{"compound": "tetragonal Al5Ag4", "space_group": "I4/mmm", "system": "(100) slab, 8.6 Å thick film", "method": "DFT-PBEsol", "surface energy γ [J m⁻²]": 0.99}
{"compound": "rhombohedral Pd2PtTe6", "space_group": "R-3", "system": "(10-11) slab, 11.3 Å thick film", "method": "HISS", "remark": "doubtful: it includes the strain energy of another functional's geometry", "surface energy γ [J m⁻²]": 0.56}